Q: What does DFT-PBE give for HfTi3Si2Ge2 [Pm] (-3.6% uniaxial strain along [100], other dimensions held)?
A: The DOS within ~0.2 eV of E$_F$ is 0.280 states/eV per atom, the elastic strain energy is 19.44 meV/atom and the applied uniaxial stress (σ > 0 for tension) is -10.98 GPa.

Task: estimate the WC result for NiSi2 [Fm-3m].
Answer: DOS within ~0.2 eV of E$_F$ 0.293 states/eV per atom and Fermi-surface average of v$_F$ 6.659 10⁵ m/s

Task: estimate the DFT-PBEsol result for CoSe (cobalt selenide) [P6$_3$/mmc].
Answer: DOS within ~0.2 eV of E$_F$ 0.925 states/eV per atom

Task: estimate the WC result for AgAlTe$_2$ (silver aluminum telluride) [P3m1].
Answer: DOS within ~0.2 eV of E$_F$ 0.182 states/eV per atom and Fermi-surface average of v$_F$ 2.889 10⁵ m/s

Q: What does DFT-PBE give for NbHfCSi [R3m]?
A: The DOS within ~0.2 eV of E$_F$ is 0.702 states/eV per atom and the Fermi-surface average of v$_F$ is 3.421 10⁵ m/s.

Q: What does WC give for C11b Ni$_2$Ta?
A: The DOS within ~0.2 eV of E$_F$ is 0.441 states/eV per atom and the Fermi-surface average of v$_F$ is 4.170 10⁵ m/s.

Q: What does DFT-PBEsol give for Co$_4$C$_2$AsCl [P$\bar{6}$m2] (P = 8 GPa)?
A: The DOS within ~0.2 eV of E$_F$ is 0.443 states/eV per atom.

Task: estimate the DFT-PBEsol result for ordered TaAs$_{0.5}$P$_{0.5}$ [P$\bar{6}$m2].
Answer: DOS within ~0.2 eV of E$_F$ 0.158 states/eV per atom

Task: estimate the PBE+D3(BJ) result for ZnGeN$_2$ [P$\bar{6}$m2] (P = 1.5 GPa) (remark: doubtful).
Answer: DOS within ~0.2 eV of E$_F$ 0.346 states/eV per atom

Q: What does DFT-PBEsol give for Li$_6$CSe [P$\bar{6}$m2] (P = 6 GPa)?
A: The DOS within ~0.2 eV of E$_F$ is 0.107 states/eV per atom.

Q: What does DFT-PBEsol give for infinite-layer FeCaO$_2$ [P4/mmm]?
A: The DOS within ~0.2 eV of E$_F$ is 0.453 states/eV per atom, the Fermi-surface average of v$_F$ is 3.599 10⁵ m/s, the spin polarisation near the Fermi level is -62.17 % and the largest on-site spin moment is 2.843 μ_B.

Task: estimate the MS2 result for a two-dimensional crystal of HfSiTe (under an in-plane biaxial strain of +0.5%) (remark: doubtful).
Answer: DOS within ~0.2 eV of E$_F$ 0.299 states/eV per atom

Task: estimate the DFT (r2SCAN) result for Pt5TlAs [P4/mmm].
Answer: DOS within ~0.2 eV of E$_F$ 0.178 states/eV per atom

Q: What does LDA (VWN) give for PtCoSi$_2$ (platinum cobalt silicide) [Pmn2$_1$]?
A: The DOS within ~0.2 eV of E$_F$ is 0.212 states/eV per atom.

Task: estimate the DFT-PBEsol result for the Ir-Pd-Fe compound Ir$_3$PdFe$_3$ [R3] (remark: doubtful).
Answer: DOS within ~0.2 eV of E$_F$ 1.176 states/eV per atom

Task: estimate the revTPSS result for C11b MoGe$_2$ (biaxially strained by -1% in the (001) plane).
Answer: DOS within ~0.2 eV of E$_F$ 0.227 states/eV per atom and Fermi-surface average of v$_F$ 4.110 10⁵ m/s